formula	system	functional	result
Sn at the (11-21)[1-100] symmetric tilt grain boundary in hcp Ru	replacing Ru, 2.39 solute atoms per nm²	r²SCAN	shortest Sn-Ru distance 2.59 Å; Bader charge of the Sn solute 0.64 e; expansion normal to the boundary, relative to the clean one 0.07 Å
Sn-on-Al substitutional defect at a CsCl-type RuAl Σ5 (310)[001] symmetric tilt CSL boundary	1.18 solute atoms/nm²	r²SCAN	shortest Sn-Ru distance 2.61 Å; shortest Sn-Al distance 2.69 Å; Bader charge of the Sn solute 0.10 e; expansion normal to the boundary, relative to the clean one 0.09 Å